DFT results

At the SCAN+rVV10 level, a neutral vacant bismuth site in BiCuSrS3 [Cmcm, No. 63] (36-atom cell, from the pure elements) (remark: doubtful: it includes the strain energy of another functional's geometry) shows a ΔEf of 2.50 eV.
According to DFT-HSE06, a neutral S interstitial in Zn6S5Se [Pm] (24-atom cell, from the pure elements) has a ΔEf of 2.53 eV.
According to PET-OMat-S (machine-learned potential), a neutral vacant indium site (site 2 of 4) in In9La2Ca [P4/mmm, No. 123] (24-atom cell, from the pure elements) has a ΔEf of 1.28 eV.
According to LAK, a neutral vacant magnesium site (site 2 of 2) in ZnMgSe2 [Cm, No. 8] (under +0.8% of biaxial strain in the (10-10) plane ({211} on the underlying cubic axes), 32-atom cell, from the pure elements) (remark: doubtful: it includes the strain energy of another functional's geometry) has a ΔEf of 5.39 eV.
According to r2SCAN+rVV10, a neutral vacant niobium site in GaCr4Nb [F-43m, No. 216] (24-atom cell, from the pure elements) has a ΔEf of 5.02 eV.
At the DFT-PBEsol level, a neutral vacant chromium site in RhCrTi2 [P4/mmm, No. 123] (32-atom cell, from the pure elements) shows a ΔEf of 1.96 eV.
According to DFT-HSE06, a neutral vacant scandium site in InCo2Sc [P4/mmm, No. 123] (32-atom cell, from the pure elements) (remark: doubtful: it includes the strain energy of another functional's geometry) has a ΔEf of 4.37 eV.
According to optB86b-vdW, a neutral Ca-on-Bi antisite (site 2 of 2) in Ca8AuBi5 [I-4] (28-atom cell, from the pure elements) (remark: doubtful: it includes the strain energy of another functional's geometry) has a ΔEf of 3.14 eV.